Calculated properties

Ti5NbCo6 (Immm), (001)-oriented surface, 11.7-Å-thick slab by r2SCAN+rVV10 (remark: doubtful: it includes the strain energy of another functional's geometry) -> E_surf 2.72 J/m2